Q: What does r²SCAN give for CrCo2Ir [Cmcm]?
A: The absorption cross section per particle volume (C_abs/V) for a small sphere immersed in water, 400 to 700 nm is 7.6 μm²/μm³ and the absorption cross section per particle volume (C_abs/V) for a small sphere immersed in water, 700 to 1350 nm is 2.2 μm²/μm³.

Q: What does HSE give for Na3Y2PuTe6 [C2/m]?
A: The calculated electronic band gap is 1.82 eV.

Q: What does r²SCAN give for Sc4SiC2Bi [P-6m2]?
A: The average interband ε₂ between 800 and 2500 nm is 13.

Q: What does r2SCAN+rVV10 give for C17H14N2O [P-1]?
A: The ⟨V_Bader⟩(C) is 10.6 Å³, the ⟨V_Bader⟩(H) is 6.0 Å³, the ⟨V_Bader⟩(O) is 15.9 Å³ and the ⟨V_Bader⟩(N) is 17.3 Å³.

Q: What does r2SCAN+U give for MnInO3 [P-1]?
A: The hole effective mass at 21° from the normal to the ac plane is 1.6 m0, the effective mass of holes at an angle of 17° to [11−1] is 4.4 m0 and the effective mass of holes at an angle of 10° to [101] is 7.0 m0.

Task: estimate the r²SCAN result for Ti3Cu4Si6 [I4/mmm].
Answer: bulk modulus 144 GPa

Task: estimate the r²SCAN result for Sc6AsP2Te3 [C2/m].
Answer: C44 63.7 GPa, C55 63.6 GPa, C66 55.9 GPa, C15 -16.1 GPa, C25 15.9 GPa and C35 -0.1 GPa

Task: estimate the r²SCAN result for Co4NiPt [Pmmm].
Answer: formation energy from the elements 0.00 eV per atom

Q: What does r²SCAN give for BaTiO3 [P21/m]?
A: The m_e*[010] is 1.4 m0, the electron m* at 20° relative to the a axis is 5.0 m0 and the effective electron mass at 20° to the ab-plane normal is 10 m0.
In the lab, BaTiO3 (P4mm) shows an electron mass of 6.5 m_e (n-type).

Q: What does r²SCAN give for MgZr3N [Pm-3m] (remark: metallic, and in good metals electrons carry most of the heat)?
A: The κ_e (Wiedemann–Franz, 300 K) is 22 W/m·K, the B/G is 1.91, the v_l is 6.34 km s⁻¹, the shear wave velocity is 3.52 km s⁻¹, the average elastic wave velocity v_m is 3.92 km s⁻¹, the characteristic Debye temperature Θ is 442 K and the minimum lattice thermal conductivity κ_min is 1.1 W/m·K.

Task: estimate the r²SCAN result for NiRh2Ir [I4/mmm].
Answer: average Bader charge of Ni 0.28 e, average Bader charge of Rh -0.02 e and average Bader charge of Ir -0.24 e

Task: estimate the r²SCAN result for Sc5Rh6In [Cmmm].
Answer: imaginary part of the interband dielectric function at 3 eV 8.0 and imaginary part of the interband dielectric function at 5 eV 13

Q: What does r²SCAN give for Zr2Mn2Si2C [C2/m]?
A: The largest local spin moment inside an integration sphere is 1.64 Bohr magnetons.

Task: estimate the HSE result for AlPoCl [Pnnm].
Answer: calculated direct band gap 3.03 eV, calculated E_g^SOC 2.39 eV and calculated E_g^dir (with SOC) 2.39 eV

Task: estimate the r²SCAN result for LiGaSeS [Cc].
Answer: C46 -1.2 GPa

Q: What does r2SCAN+rVV10 give for C6H6CrN4S2 [P212121]?
A: The ρ is 1.71 g/cm³.

Q: What does r²SCAN give for La3AuIn3Ge2 [P-62m]?
A: The color coordinate L* is 79, the a* value is 2, the b* coordinate in CIELAB colour space is -2 and the CIELAB chroma C* is 3.

Q: What does r²SCAN give for Ca2ZrPt4Ge3 [P-4m2]?
A: The bare conduction-electron plasma energy E_p is 3.06 eV, the minimum Drude plasma frequency over polarization directions is 2.76 eV, the lowest volume plasmon energy E_p is 14.81 eV, the solar absorptivity of the opaque material is 49 %, the luminous transmittance of a 10 nm thick film is 30 % and the spectral extent of optical hyperbolicity is 0.00 eV.

Task: estimate the r²SCAN result for Sc3Ag3Ge2Si [P-62m].
Answer: elastic shear modulus 64.2 GPa, tensile modulus 160 GPa, Poisson's ratio 0.25, ρ 6.45 g/cm³, bulk modulus B 105 GPa and universal elastic anisotropy index 0.05

Q: What does r²SCAN give for VNi3Pt6 [P21/m]?
A: The vanadium 3d density of states at the Fermi energy per eV per vanadium atom is 1.24, the nickel 3d density of states at the Fermi energy per eV per nickel atom is 1.09 and the platinum 5d density of states at the Fermi energy per eV per platinum atom is 0.51.

Task: estimate the r²SCAN result for Ba3AlSn3 [C2/m].
Answer: Al–Sn nearest-neighbor distance 2.79 angstrom, smallest tin–tin separation d_min 2.99 angstrom, Ba–Sn nearest-neighbor distance 3.35 angstrom and Ba–Al nearest-neighbor distance 3.62 angstrom

Task: estimate the r²SCAN result for Mg14ZnSn [P-6m2].
Answer: bare conduction-electron plasma energy E_p 5.45 eV, minimum Drude plasma frequency over polarization directions 5.28 eV, lowest volume plasmon energy E_p 11.38 eV, plasmonic figure of merit −ε′/ε″ at 633 nm 2.3, solar absorptivity of the opaque material 13 % and luminous transmittance of a 10 nm thick film 19 %

Q: What does r²SCAN give for La2Pd2Cu3 [C2/m]?
A: The formation energy from the elements is -0.46 eV per atom.

Q: What does HSE give for HgGaAlSe2S2 [C2]?
A: The calculated direct band gap is 2.36 eV, the calculated E_g^SOC is 2.31 eV and the calculated E_g^dir (with SOC) is 2.31 eV.